crystal & space group & case & method & remark & result & expt. \\
\hline
LuSH & P-6m2 & constrained to the YSH lattice & SCAN & - & calculated band gap 1.89 eV & - \\
HfTi2Zn3 & P4/mmm & - & HSE06 & - & lowest optical phonon at the zone centre (negative if imaginary) 100.3 cm⁻¹ & - \\
TaCrCoPt & P2/m & - & PBEsol & - & density 15.19 g/cm³; mean distance to the nearest neighbour 2.633 Å; mean distance from Cr to its 12 nearest neighbours 2.661 Å & - \\
K2TiH6 & P-62m & - & WC & - & hole mass (harmonic mean over directions) 2.801 m_e; shear modulus (Hill average) 27.43 GPa; Young's modulus (Hill average) 67.42 GPa; elastic constant C11 78.67 GPa; elastic constant C12 27.18 GPa & - \\
ZrNbSn & I4/mmm & +3% biaxial strain in the (110) plane, other dimensions held & r2SCAN & - & lowest optical phonon at the zone centre (negative if imaginary) 81.44 cm⁻¹ & - \\
MgYAuCu & F-43m & - & PET-OMat-S (machine-learned potential) & - & lowest optical phonon at the zone centre (negative if imaginary) 60.25 cm⁻¹ & - \\
Mg2CdZn3Te6 & P3m1 & - & PBEsol+D3 & doubtful: it includes the strain energy of another functional's geometry & formation energy -0.47 eV/atom & - \\
MoVC & Cmmm & - & HSE06 & - & calculated band gap 0.00 eV & MoVC (hexagonal): band gap 0 eV (a metal, no gap) \\